## near-interface N_O in an a-SiO2/a-InGaZnO4 stack, mixed Ga/In/Zn coordination (1/1/1), 6.5 Å inside a-InGaZnO4 from interface 1
r²SCAN results
remark: one site in one model; the glass itself may hold the carrier; includes a wider rearrangement of the stack; not converged with the cell's size; an unsure charge correction; the same calculation in HSE06 missed its lab check
defect level (+4/-1) above E_V of a-InGaZnO4: 1.23 eV

## near-interface Al_Ga in an a-HfO2/a-InGaZnO4 stack, 2.9 Å deep in a-InGaZnO4, measured from interface 1
HISS results
remark: one site in one model; a metastable level in HSE06; involves a charge at which the stack's own anions bond to each other; the same calculation in HSE06 missed its lab check
defect level (+2/+1) above E_V of a-InGaZnO4: 1.76 eV

## near-interfacial O_i defect in an a-Al2O3/a-InGaZnO4 stack, position 6.0 Å into a-InGaZnO4 from interface 2, 2 O nearest neighbours at charge +2, 1 Ga + 3 In + 1 Zn nearest neighbours at charge -2
HISS results
remark: one site in one model; a metastable level in HSE06; includes a wider rearrangement of the stack; not converged with the cell's size; the same calculation in HSE06 missed its lab check
defect level (+2/+1) above E_V of a-InGaZnO4: 1.92 eV
defect level (-1/-2) above E_V of a-InGaZnO4: 1.63 eV